## Nb4TiC3 (niobium titanium carbide) in P6_3/mmc, #194, at 8 GPa
r²SCAN results
relative volume change: -3.357 %

## Sn2GeS6 in R-3, #148, at 3 GPa
r2SCAN+rVV10 results
relative volume change: -7.304 %

## C15H10O2 in P-1, at 2 GPa
r2SCAN+D3(BJ) results
relative volume change: -9.949 %

## RuCu3Ga5 intermetallic in I-4m2, #119, at 20 GPa
r²SCAN results
relative volume change: -12.10 %

## MoAlO2 (molybdenum aluminum oxide) in R-3m, #166, at 16 GPa
r²SCAN results
relative volume change: -6.329 %

## Cs2TaOBr5 in I4mm, at 3 GPa
HSE results
relative volume change: -17.38 %

## SrFeAlSe4 (strontium iron aluminum selenide) in P4/nbm, #125, at 3 GPa
GGA-PBEsol results
relative volume change: -7.582 %

## Co2Ag2Cu3 intermetallic in R3m, #160, at 9 GPa
GGA-PBEsol results
relative volume change: -4.898 %

## RhNi3Cu4 intermetallic in I4/mmm, #139, at 5 GPa
r²SCAN results
relative volume change: -2.388 %

## ordered Ga0.75Al0.25Se0.625S0.375 in P3m1, #156, at 3 GPa
HSE06+D3 results
relative volume change: -8.599 %

## TiO2 (titanium dioxide) in P6_3/mmc, #194, at 6 GPa
GGA-PBEsol results
relative volume change: -5.451 %

## C12H36Br2P4Tc in I-42m, at 3 GPa
rVV10 results
relative volume change: -12.73 %

## ordered In0.875Ga0.125Se0.5S0.5 in P3m1, #156, at 2 GPa
HSE06+D3 results
relative volume change: -6.909 %

## Hf2Zr2NbS10 (hafnium zirconium niobium sulfide) in P3m1, #156, at 2 GPa
r2SCAN+D3(BJ) results
relative volume change: -4.762 %

## C5N4 in R3c, #161, at 2 GPa
HSE06+D3 results
relative volume change: -14.19 %

## CaPdCuGa2 intermetallic in I-4m2, #119, at 10 GPa
r²SCAN results
relative volume change: -10.36 %

## Sc4AgGa2In in R-3m, at 4 GPa
r²SCAN results
relative volume change: -4.339 %

## Hf2Nb2WC5 (hafnium niobium tungsten carbide) in R3m, #160, at 1.5 GPa
r²SCAN results
relative volume change: -0.498 %

## ThCr2Si2-type BaPd2As2, at 3 GPa
GGA-PBEsol results
relative volume change: -3.419 %

## Ba2Al2O5 (barium aluminum oxide) in P4/mmm, #123, at 20 GPa
HSE results
relative volume change: -10.49 %

## Ba2In7Sn in P-4m2, at 2 GPa
r²SCAN results
relative volume change: -4.304 %

## Sr2CaLaNi8 intermetallic in R3m, #160, at 8 GPa
r²SCAN results
relative volume change: -7.032 %

## ordered Hf0.75Ti0.25O2 in R-3m, #166, at 12 GPa
HSE results
relative volume change: -3.883 %

## MgCdPbHgSe4 in I-4, #82, at 4.5 GPa
HSE results
relative volume change: -8.040 %